First-principles data

Formula & Space group & System & Functional & Result \\
\hline
monoclinic BaSeS & Cc & - & MACE-MPA-0 (machine-learned potential) & lowest zone-centre optic mode frequency (negative when imaginary) 41.58 cm⁻¹ \\
Li2MgPb & Fm-3m & - & PET-MAD-S 1.6 (machine-learned potential) & lowest zone-centre optic mode frequency (negative when imaginary) 129.5 cm⁻¹ \\
tetragonal SnGe2O3 & I4/mmm & - & SevenNet-0 (machine-learned potential) & lowest zone-centre optic mode frequency (negative when imaginary) -294.6 cm⁻¹ \\
TaNi2 & I4/mmm & +0.75% biaxial strain in the (100) plane & EAM (force field) & lowest zone-centre optic mode frequency (negative when imaginary) 167.1 cm⁻¹ \\
rhombohedral BiNiO3 & R3c & - & PBEsol & lowest zone-centre optic mode frequency (negative when imaginary) 99.97 cm⁻¹ \\
zinc-blende AlAs & F-43m & +1% biaxial strain in the (001) plane & PBEsol & lowest zone-centre optic mode frequency (negative when imaginary) 347.1 cm⁻¹ \\
monoclinic Al3Cu5 & P2/m & - & SevenNet-0 (machine-learned potential) & lowest zone-centre optic mode frequency (negative when imaginary) 85.15 cm⁻¹ \\
orthorhombic In5GaN6 & Pmm2 & - & PBE & lowest zone-centre optic mode frequency (negative when imaginary) 64.96 cm⁻¹ \\
rhombohedral MgZnO2 & R-3m & - & PBEsol & lowest zone-centre optic mode frequency (negative when imaginary) 164.4 cm⁻¹; average high-frequency dielectric constant 4.031; long-wavelength index of refraction (isotropic average) 2.008; linear birefringence (e-ray index minus o-ray index) -0.018 \\
trigonal Cd3MgSe3Te & P3m1 & - & PET-OMAD-S (machine-learned potential) & lowest zone-centre optic mode frequency (negative when imaginary) 26.45 cm⁻¹ \\
monoclinic WGeSiO6 & P2 & - & SevenNet-0 (machine-learned potential) & lowest zone-centre optic mode frequency (negative when imaginary) -88.00 cm⁻¹ \\
chalcopyrite CuGaSe2 & I-42d & biaxially strained by +1.5% in the (001) plane & PBE & lowest zone-centre optic mode frequency (negative when imaginary) 61.98 cm⁻¹ \\
α-HgS & - & biaxially strained by -2.25% in the (10-10) plane & PET-MAD-S 1.6+D3(BJ) (machine-learned potential) & lowest zone-centre optic mode frequency (negative when imaginary) 40.19 cm⁻¹ \\
trigonal Cd5ZnS3Se3 & P3m1 & - & MACE-MPA-0 (machine-learned potential) & lowest zone-centre optic mode frequency (negative when imaginary) 22.08 cm⁻¹ \\
trigonal WSSe & P-3m1 & +1.5% strain applied along the [11-20] axis & optB88-vdW & lowest zone-centre optic mode frequency (negative when imaginary) 23.35 cm⁻¹ \\
TaNbSe5 & I4mm & - & MACE-MPA-0 (machine-learned potential) & lowest zone-centre optic mode frequency (negative when imaginary) -56.02 cm⁻¹ \\